Computed values

| Formula | Space group | Case | Theory | Remark | Result |
|---|---|---|---|---|---|
| orthorhombic MgNi<sub>2</sub>AgGe<sub>2</sub> | Pmn2<sub>1</sub>, #31 | shear strain of +3.38% between the [100] and [010] directions | PBE | - | density of states N(E) averaged over approximately E<sub>F</sub> ± 0.4 eV 0.406 states/eV per atom; total energy per atom referenced to zero strain 0.775 meV atom⁻¹; σ<sub>shear</sub> 0.418 GPa |
| ordered ZnS<sub>0.5</sub>Se<sub>0.5</sub> | - | atomically thin sheet | WC | doubtful | workfunction 4.90 eV |